Simulation summary

* amorphous Ga-Zn oxide (Ga:Zn = 1:5), Zn atom (bonded to 4 O; 3.23 Å from the defect) at interstitial H (charge +1; as a hydroxyl; nearest metals Zn at 2.5 Å, Zn at 2.5 Å, Zn at 2.6 Å, Zn at 2.8 Å and Zn at 2.9 Å): DFT-r2SCAN (remark: such values missed their lab check; a learned potential made the glass; includes a lasting rearrangement of the glass) C_Q(⁶⁷Zn) -14.6 MHz, η_Q 0.42